Computed values

We ran TASK on LiRuIn2 (Fm-3m, cubic) (remark: not checked against measurements) and found that its product ρλ of resistivity and mean free path (constant mean free path) is 9.86 ×10⁻¹⁶ Ω m².